Within HSE, an O vacancy with added 2 F near the interface of amorphous ZrO2 on amorphous SiO2 (0.3 Å into the amorphous ZrO2 from interface 1) (remark: one site in one model; a lower structure may be missing; not checked against measurements) is found to have an E<sub>b</sub> relative to 2 free F atoms (positive if bound), E<sub>F</sub> at the VBM of a-ZrO<sub>2</sub> of 4.20 eV and a −ΔE for the capture of 2 free F atoms, E<sub>F</sub> at midgap of a-ZrO<sub>2</sub> of 9.27 eV.